Computed values

We ran revTPSS on CoCrO4 (space group Pnma) (+4.5% shear strain between [001] and [100]) (remark: doubtful) and found that its strain energy is 3.643 meV atom⁻¹ and its shearing stress is 2.410 GPa. When InBP2 (space group P3m1) (+3% uniaxial strain along [0001], other dimensions held) is calculated with MACE-MPA-0 (machine-learned potential), the strain energy is 8.481 meV atom⁻¹ and the uniaxial stress (+ tensile, − compressive) is 4.669 GPa. When osmium diselenide (OsSe₂) (space group Pa3̄) (-3.6% biaxial strain in the (001) plane) is calculated with MACE-MPA-0 (machine-learned potential), the strain energy is 69.31 meV atom⁻¹ and the average in-plane stress (tensile positive) is -18.19 GPa. When copper indium diselenide (CuInSe₂) (space group R3m) (-1.5% biaxial strain in the (10-10) plane) is calculated with MACE-MPA-0 (machine-learned potential), the strain energy is 2.756 meV atom⁻¹ and the average in-plane stress (tensile positive) is -1.183 GPa. We ran PBEsol on LiAlSn₂O₆ (space group R3) (+2.4% biaxial strain in the (0001) plane) and found that its strain energy is 12.26 meV atom⁻¹ and its average in-plane stress (tensile positive) is 7.855 GPa. When ordered Ba₀.₅Sr₀.₅TiO₃ (space group P4/mmm) (+3.6% biaxial strain in the (110) plane) is calculated with rigid-ion Morse (force field), the strain energy is 20.33 meV atom⁻¹ and the average in-plane stress (tensile positive) is 6.918 GPa. We ran PET-OMAD-S (machine-learned potential) on Ca₂SrP₂O₈ (space group R3̄m) (+2.4% uniaxial strain along [0001]) and found that its strain energy is 3.624 meV atom⁻¹ and its uniaxial stress (+ tensile, − compressive) is 3.977 GPa. When ordered W₀.₅Mo₀.₅S₂ (space group P6̄m2) (+2.4% uniaxial strain along [0001]) is calculated with optB88-vdW, the strain energy is 1.483 meV atom⁻¹ and the uniaxial stress (+ tensile, − compressive) is 0.989 GPa. We ran MACE-MPA-0 (machine-learned potential) on Sr₂HfSnO₆ (space group C2/m) (-1% biaxial strain in the (001) plane) and found that its strain energy is 2.366 meV atom⁻¹ and its average in-plane stress (tensile positive) is -2.772 GPa. When Fe₂Co₃Ni₃ (space group Fmmm) (-3% uniaxial strain along [010]) is calculated with EAM (force field), the strain energy is 1.725 meV atom⁻¹ and the uniaxial stress (+ tensile, − compressive) is -1.424 GPa. We ran MEAM (force field) on hcp magnesium (-1.2% biaxial strain in the (11-20) plane) and found that its strain energy is 1.458 meV atom⁻¹ and its average in-plane stress (tensile positive) is -0.843 GPa. We ran MACE-MPA-0 (machine-learned potential) on FeCo₃ (space group Cmmm) (-1.2% biaxial strain in the (001) plane) and found that its strain energy is 3.176 meV atom⁻¹ and its average in-plane stress (tensile positive) is -3.892 GPa. We ran PET-OMat-S (machine-learned potential) on ordered Ge₀.₂Si₀.₈C (space group I4̄m2) (+0.8% biaxial strain in the (001) plane) and found that its strain energy is 1.584 meV atom⁻¹ and its average in-plane stress (tensile positive) is 3.020 GPa. We ran rigid-ion Morse (force field) on MgZnSiO₄ (space group Imma) (+0.8% biaxial strain in the (001) plane) and found that its strain energy is 0.701 meV atom⁻¹ and its average in-plane stress (tensile positive) is 1.401 GPa. When HfSnO₄ (space group P2/c) (-3.6% biaxial strain in the (010) plane) is calculated with SevenNet-l3i5 (machine-learned potential), the strain energy is 20.25 meV atom⁻¹ and the average in-plane stress (tensile positive) is -6.412 GPa. When AlInGa6Sb8 (space group F-43m) (+1% biaxial strain in the (110) plane) is calculated with r²SCAN, the strain energy is 1.984 meV atom⁻¹ and the average in-plane stress (tensile positive) is 1.089 GPa. When α-cristobalite silica (space group P4₁2₁2) (+2% biaxial strain in the (100) plane) is calculated with non-SCC DFTB (tight binding), the strain energy is 1.605 meV atom⁻¹ and the average in-plane stress (tensile positive) is 0.957 GPa. When MgCd2S3 (space group P63mc) (-1% biaxial strain in the (10-10) plane) is calculated with PBE, the strain energy is 1.421 meV atom⁻¹ and the average in-plane stress (tensile positive) is -0.785 GPa. When ordered LiTa₀.₅Nb₀.₅O₃ (space group R3) (+1.2% shear strain between [0001] and [1-100]) is calculated with SevenNet-0 (machine-learned potential), the strain energy is 0.089 meV atom⁻¹ and the shearing stress is 0.206 GPa. We ran SevenNet-l3i5 (machine-learned potential) on HfZrTiN₃ (space group Imm2) (+0.75% uniaxial strain along [100]) and found that its strain energy is 0.581 meV atom⁻¹ and its uniaxial stress (+ tensile, − compressive) is 2.217 GPa. We ran PET-MAD-S 1.6 (machine-learned potential) on ordered Sn₀.₅Si₀.₅O₂ (space group Pmn2₁) (+2.4% biaxial strain in the (001) plane, other dimensions held) and found that its strain energy is 19.95 meV atom⁻¹ and its average in-plane stress (tensile positive) is 12.76 GPa. When LiOH (space group R3m) (-4.5% uniaxial strain along [0001]) is calculated with r²SCAN, the strain energy is 5.182 meV atom⁻¹ and the uniaxial stress (+ tensile, − compressive) is -4.869 GPa. When Ta₄Co₇Cu (space group C2/m) (+1% biaxial strain in the (100) plane, other dimensions held) is calculated with EAM (force field), the strain energy is 3.405 meV atom⁻¹ and the average in-plane stress (tensile positive) is 4.071 GPa. When a nanosheet of antimony phosphide (SbP) (+4.5% biaxial strain in its plane) is calculated with PBE, the strain energy is 26.82 meV atom⁻¹ and the mean in-plane stress (σ_xx + σ_yy)/2 (negative in compression) is 1.751 N/m. When monoclinic zirconia (space group P2₁/c) (+3% biaxial strain in the (001) plane, other dimensions held) is calculated with PBE, the strain energy is 28.37 meV atom⁻¹ and the average in-plane stress (tensile positive) is 11.79 GPa. We ran MACE-MPA-0 (machine-learned potential) on Ga₂NAs (space group R3m) (-0.75% uniaxial strain along [1-100]) and found that its strain energy is 0.226 meV atom⁻¹ and its uniaxial stress (+ tensile, − compressive) is -0.556 GPa. When In₂AlAsSb₂ (space group Imm2) (-4.5% biaxial strain in the (001) plane, other dimensions held) is calculated with LDA, the strain energy is 50.87 meV atom⁻¹ and the average in-plane stress (tensile positive) is -6.759 GPa. When Ta₂Nb₃VN₆ (space group P3m1) (+2% uniaxial strain along [1-100]) is calculated with PET-MAD-S 1.6 (machine-learned potential), the strain energy is 6.467 meV atom⁻¹ and the uniaxial stress (+ tensile, − compressive) is 9.680 GPa. When Nb₂SiN (space group P4/mmm) (+0.75% shear strain between [110] and [001]) is calculated with PET-OMAD-S (machine-learned potential), the strain energy is 0.137 meV atom⁻¹ and the shearing stress is 0.401 GPa. We ran LDA on ordered Ge₀.₈₇₅Si₀.₁₂₅ (space group Pmm2) (-3% biaxial strain in the (100) plane) and found that its strain energy is 22.57 meV atom⁻¹ and its average in-plane stress (tensile positive) is -5.605 GPa. When CaPtCdSn (space group Amm2) (+3% biaxial strain in the (010) plane) is calculated with MACE-MPA-0 (machine-learned potential), the strain energy is 8.243 meV atom⁻¹ and the average in-plane stress (tensile positive) is 1.801 GPa. When Co4GeSi3 (space group R3) (+0.75% shear strain between [0001] and [11-20]) is calculated with PET-OMat-S (machine-learned potential), the strain energy is 0.217 meV atom⁻¹ and the shearing stress is 0.793 GPa.